Computed values

* CHCHCHCHCCHCH(ads) → CHCHCCHCHCHC(ads) + H(ads) on the Rh(100) surface: rev-vdW-DF2 (remark: not checked against measurements) reaction energy (each species adsorbed separately) -0.17 eV
* amorphous oxide of In and Ga in the atomic ratio 1:5, In atom (neighbours O at 2.05, 2.11, 2.11, 2.11 and 2.25 Å; nearest metal Ga at 2.97 Å; 2.6 Å from the defect) at interstitial H (charge +1; as a hydroxyl; nearest metals Ga at 2.5 Å, In at 2.6 Å, Ga at 2.6 Å, In at 2.6 Å and Ga at 2.7 Å): HSE06 on r²SCAN geometries (remark: such values missed their lab check, which had only other elements; a learned potential made the glass) quadrupole coupling C_Q of ¹¹⁵In 197 MHz, field-gradient asymmetry η 0.72
* α-cristobalite SiO2(101) with 4.9 single silanols per nm², band of the antisymmetric Ir-C stretch of CH bonded to two C and Ir (mixed with the skeletal bend at CH bonded to two C and Ir; one mode per cell) at the reacting site after the step O-H* + Ir(MeCp)(chd) → O-Ir(chd)* + MeCpH (chd = 1,3-cyclohexadiene), 1.6 nm² cell: PBEsol (remark: such values missed their lab check in r2SCAN+rVV10; the product may have lower forms) harmonic wavenumber 468 cm-1
* reaction Hf(N(CH3)2)4* → Hf(N(CH3)2)3* + N(CH3)2* on Si-terminated HfSi(210) (axes b < c < a): RPBE//rev-vdW-DF2 (remark: the reactant is unbound in this method, so this means little) activation barrier from the adsorbed reactant 0.25 eV
* slab model of the orthorhombic Pca21 ZrO$_2$ (011) surface (free-standing, 8 cation layers), c as the polar axis, uptake of 4 H$_2$O per surface plus transfer of 1 H⁺ from the positive to the negative surface, cell area 38 Å²: LDA on r²SCAN+rVV10 geometries (remark: not checked against measurements; the bare film is only metastable) energy change from the bare film (per cell, taking up H2O, negative if favorable) -13.125 eV
* beryllium [No. 194], under uniaxial tension along [2-1-10], all other stress components relaxed: r2SCAN lowest phonon frequency (over a small supercell's wavevectors without the translations, negative if imaginary, at 12.5% tensile strain) 5.75 THz
* the gas-phase protolysis SiFI3 + HI → SiI4 + HF: transition-state theory with Eckart tunneling on ωB97M-V//ωB97X-D3(BJ) (remark: this method missed its lab check on rates) log10 of the reaction probability per collision (100 °C, high-pressure limit) -30.2, log10 of the reaction probability per collision (200 °C, high-pressure limit) -24.6, log10 of the reaction probability per collision (300 °C, high-pressure limit) -21.0, log10 of the reaction probability per collision (400 °C, high-pressure limit) -18.5
* amorphous oxide of In and Zn in the atomic ratio 2:1, In atom (bonded to 5 O at 2.06 to 2.22 Å), no defects, quench #8: r2SCAN (remark: such values missed their lab check, which had only other elements; a learned potential made the glass) quadrupole coupling C_Q of ¹¹⁵In 228 MHz, field-gradient asymmetry η 0.24
* wurtzite ZnO [P63mc], Ag on Zn's site next to a vacancy of Zn, charge -2, spin 1/2, about Cs symmetry, nucleus: Zn with 4 O at 1.89 to 1.99 Å, 3.19 Å from the atom with the most spin, mean of 2 alike: r²SCAN on HSE06 geometries (remark: the isotropic part lacks core polarization) isotropic ⁶⁷Zn hyperfine coupling a -8.10 MHz, axial ⁶⁷Zn hyperfine coupling b (A∥ = a + 2b) -1.08 MHz
* zinc-blende GeSi, W substituting for Si ($\mathrm{W_{Si}}$), modeled as ordered, spin-1/2 defects of charge -1 at 1 × 10²⁶ m⁻³, scattering by free carriers omitted: r²SCAN + T-matrix and Boltzmann transport (remark: this method missed its lab check on dopants that give free carriers; leaves out scattering by the defect's spin or reorientation; the real, disordered material conducts heat much less well; the force constants are rough; sensitive to a small gap between the defect's levels) mean phonon-defect scattering rate (0.5 THz) 0.096 ns⁻¹, mean phonon-defect scattering rate (1 THz) 1.7 ns⁻¹, mean phonon-defect scattering rate (1.5 THz) 17 ns⁻¹, mean phonon-defect scattering rate (2 THz) 230 ns⁻¹, mean phonon-defect scattering rate (3 THz) 120 ns⁻¹, mean phonon-defect scattering rate (4 THz) 86 ns⁻¹
* indium phosphide, Cd-P pair ($\mathrm{Cd_{In}}$–$\mathrm{P_{In}}$), charge +1, Cs symmetry, local vibrational mode: the 5th highest of 9 found about its light atoms, mostly of atoms other than the defect's P, in a phonon gap: r2SCAN (remark: its lab check passed, but had no case like this; further local modes may be missing) harmonic wavenumber 258 cm-1
* pristine (-111) facet of m-HfO$_2$, S atom (in F3S; bonded to 3 F, and to O of the surface) of reacted SF4 (split into F3S (on Hf and O) and F (on Hf)), 0.76 nm⁻² coverage: r²SCAN on r²SCAN+rVV10 geometries (remark: other products may be lower) Bader charge of S (ground state) 2.47 e
* cadmium telluride, interstitial Al atom ($\mathrm{Al_{i}}$): r²SCAN+rVV10 (remark: the guest may have taken a host atom's site) Bader charge of the Al atom (defect charge +2) 1.96 e, Bader charge of the Al atom (defect charge +1) 1.88 e
* reaction Cu(P(CH3)3)(acac)* → Cu(CH3C(O)CHC(CH2)O)(P(CH3)3)* + H* on Al-terminated θ-CuAl2(001) precovered with 2.7 CH3CH(CH2)CH3 per nm², 1.83 nm² cell, acac: acetylacetonate: r²SCAN+rVV10//rev-vdW-DF2 (remark: the same calculation in rev-vdW-DF2 missed its lab check on clean surfaces' barriers; the surface itself rearranges; a bond is so stretched that an adsorbate may be little more than its pieces; the layer rearranges into a higher form than its reference, and a lower one may exist; an adsorbed state may be short-lived; it may split as it lands; the search may have missed a lower arrangement of the layer) activation barrier from the adsorbed reactant 1.85 eV
* reaction Ru(cymene)(tmm)* → Ru(cymene)* + tmm* on Ru(0001) precovered with 3.8 NH per nm², 1.59 nm² cell, cymene: p-cymene, tmm: trimethylenemethane: r²SCAN+rVV10//rev-vdW-DF2 (remark: the same calculation in rev-vdW-DF2 missed its lab check on clean surfaces' barriers; the path may rise further; only an estimate, as no saddle converged) activation barrier from the adsorbed reactant 1.53 eV, energy of the transition state relative to the gas-phase reactant 0.13 eV
* NH$_2$/NH-terminated β-Si$_3$N$_4$(0001) (6.0 NH$_2$ nm⁻², 6.0 NH nm⁻²), reaction N-SiH2(NEt2)* + NH2 → N-SiH2(NH2)* + NEt2 (ligand's substitution by a radical; following N-H* + SiH2(NEt2)2 → N-SiH2(NEt2)* + HNEt2; the grafted Si is bonded to one NH of the surface), surface cell area 1.50 nm²: r²SCAN+rVV10 (remark: not checked against measurements) activation barrier (from the start of the path) 0.22 eV, transition-state energy (relative to the separated reactants) -0.11 eV, reverse barrier (from the adsorbed products) 0.74 eV, overall barrier (largest rise from any state to a later one, desorption included) 0.30 eV
* a-In–Ga–Zn–O with cation ratio In:Ga:Zn = 1:1:4, O atom (bonded to 1 In, 1 Ga and 1 Zn; to 1 In, 1 Ga and 2 Zn without the defect; 1.84 Å from the defect) at interstitial H (charge +1; as a hydroxyl; nearest metals Zn at 2.4 Å, Ga at 2.4 Å, Zn at 2.6 Å, In at 2.7 Å and Ga at 3.3 Å): HSE06 on r²SCAN geometries (remark: such values missed their lab check; a learned potential made the glass; includes a lasting rearrangement of the glass) quadrupole coupling C_Q of ¹⁷O 2.55 MHz
* wurtzite AlN [P63mc], vacancy of N next to interstitial H, charge -2, Cs symmetry, local vibrational mode: the highest of 3: r2SCAN harmonic wavenumber 2119 cm-1, harmonic wavenumber (D in place of the defect's H) 1512 cm-1
* MgZn$_7$Se$_8$ [No. 216], Y substituting for Mg ($\mathrm{Y_{Mg}}$), chemically ordered alloy: HSE06 (remark: this method missed its lab check) highest stable charge 1 e, lowest stable charge 0.00 e
* gaseous NbCl5(NCMe)⁺, doublet, cation of: (acetonitrile)pentachloroniobium: ωB97X-D3(BJ) highest Hirshfeld spin population on one Cl atom 0.50, Hirshfeld spin population on the acetonitrile ligand 0.00
* Zr atom inserted into amorphous W$_{36}$Si$_{14}$N$_{50}$, geometry-optimized from the largest cavities, site average: r2SCAN (remark: a learned potential made the glass) Bader charge of Zr (at rest) 2.14 e, Bader volume of Zr (at rest) 12.8 Å³, magnetic moment of Zr (at rest) 0 μB, distance from Zr to its nearest atom (at rest) 2.11 Å
* gaseous InCl2(OMe), name: dichloro(methoxo)indium: binary-encounter-Bethe (BEB) theory on G0W0 levels//ωB97X-D3(BJ) (remark: not checked against measurements) electron-impact ionization rate coefficient (Maxwellian electrons, kT = 2 eV) 2.6e-16 m³/s, electron-impact ionization rate coefficient (Maxwellian electrons, kT = 3 eV) 2.5e-15 m³/s, electron-impact ionization rate coefficient (Maxwellian electrons, kT = 5 eV) 1.8e-14 m³/s, electron-impact ionization rate coefficient (Maxwellian electrons, kT = 10 eV) 1e-13 m³/s
* titanium nitride [No. 225], isolated 1.06 nm thick (100) slab, 5 layers of atoms, upper face decorated with ordered fluorine adatoms (5.6 nm⁻²), J ∥ [001], T = 300 K: r2SCAN (remark: not checked against measurements) ballistic conductance per width 13.7 G₀/nm, ballistic conductance per cross-sectional area 1.00 ×10¹⁵ S/m², ratio to the bulk's ballistic conductance per area 0.893, ratio to the bulk's conductivity (at the same constant relaxation time) 0.785, ratio to the clean film's ballistic conductance (along the same crystal direction) 0.852
* CoSi2 [Fm-3m], In migration by the vacancy mechanism, on Si's site, paired with a vacancy of Si: optB86b-vdW on r²SCAN geometries (remark: the same calculation in r2SCAN missed its lab check; may not be converged with the cell's size) activation energy of diffusion at a fixed vacancy concentration 0.99 eV
* a-Al$_2$O$_3$ on a-InGaZn$_4$O$_7$, Zn atom (bonded to 3 O at 1.97 to 2.08 Å and 1 Zn at 2.51 Å; 1.7 Å from the defect's centre; 2.2 Å into the amorphous InGaZn4O7 from the interface) at an O vacancy (charge 0; 1.4 Å into the amorphous InGaZn4O7 from the interface) in a stack: HSE06 ΔSCF (remark: atoms' shifts narrowly missed their lab check; one small model of the interface) core-level Zn 2p binding-energy shift (relative to the mean line inside the amorphous InGaZn4O7 without the defect) -0.04 eV
* amorphous InGaZnO$_4$ with 6.9 OH/nm², band of the Ga-O stretch of OH bonded to Ga (one mode per cell) at the reacting site before the step O-AlCl2* + H2O → O-AlCl(OH)* + HCl (earlier: AlCl3 monomer binds at O-H and loses Cl as HCl), 1.2 nm² supercell: rev-vdW-DF2 (remark: one small patch, and a learned potential made the glass) mean length of the stretching bonds 1.833 Å
* polar orthorhombic (Pca21) HfO2 with La on 3.12% of the cation sites and V on 3.12% of the cation sites, stress-free, one quasi-random Hf30LaVO64 cell, uniform polarization reversal with the polar and spacer layers swapping roles: HSE06 on r²SCAN+rVV10 geometries (remark: not checked against measurements; may be too low, as this method's own top may lie elsewhere; another path to the same state is lower) switching barrier 27.0 meV per formula unit
* diamond cubic Si [Fd-3m], S on Si's site next to interstitial N, charge 0, spin 1/2, about Cs symmetry, nucleus: Si with 4 Si at 2.36 to 2.37 Å, 5.91 Å from the atom with the most spin, mean of 2 alike: HSE06 (remark: the cell is far too small for this state) net spin on the atom (in its Voronoi cell) 0.010 electrons, net s spin on the atom (in its PAW sphere) 0.002 electrons, net p spin on the atom (in its PAW sphere) 0.002 electrons
* HZO [No. 7], Ga-vacancy pair ($\mathrm{Ga_{Hf}}$–$\mathrm{V_{O}}$), O position, neighbour shell 2 Hf + 1 Zr averaging 2.11 Å, spin moment 1 μB at q = 0, 0 μB at q = -1: HSE06 (remark: one charge is never the lowest (negative U); the host also self-traps holes; such energies were too low in their lab check) vertical emission energy if radiative (hole capture at charge -1) 1.62 eV, vertical photoionization energy (hole release from charge 0) 4.93 eV
* the reaction Si3H8* + I* → SiH3SiH2SiH2* + HI* on Sc/Si-terminated ScSi(010) (axes c < a < b): harmonic transition-state theory on optB88-vdW//rev-vdW-DF2 (remark: the same calculation in rev-vdW-DF2 missed its lab check on barriers; the path's real top is probably higher; only an estimate, as no saddle converged) log10 of the forward rate constant in s⁻¹ (200 °C, per site at unit coverages) -13.0, log10 of the forward rate constant in s⁻¹ (300 °C, per site at unit coverages) -8.3, log10 of the forward rate constant in s⁻¹ (400 °C, per site at unit coverages) -5.0
* Al2O3 on As-terminated In0.5Ga0.5As(001), added S atom (bonded to 1 As at 2.39 Å, 1 Ga at 2.52 Å and 1 In at 2.54 Å; 1.3 Å into the In0.5Ga0.5As from the interface) at an As dangling bond (backed by one As, one Ga and one In) with S in place of the As (charge 0; 1.3 Å into the In0.5Ga0.5As from the interface) in a stack: HSE06 ΔSCF (remark: atoms' shifts narrowly missed their lab check; one small model of the interface; the alloy is an ordered stand-in) core-level S 2p3/2 binding energy (from the valence band maximum of In0.5Ga0.5As, calibrated to one measured line) 161.45 eV
* cubic yttria [No. 206], Ti substituting for Y ($\mathrm{Ti_{Y}}$), Y site type: 6 × O at mean 2.28 Å, spin polarization 1 μB at q = +2 and 0 μB at q = +1, metastable minimum used for q = +1: DD-r²SCAN (remark: such values missed their lab check) effective phonon energy (charge +2, along the +2/+1 configuration coordinate) 30 meV, relaxation energy (charge +1, from the geometry of charge +2) 1.50 eV, Huang Rhys factor (charge +1, from the geometry of charge +2) 43, effective phonon energy (charge +1, along the +2/+1 configuration coordinate) 31 meV, emission width at 0 K (electron capture at charge +2) 0.52 eV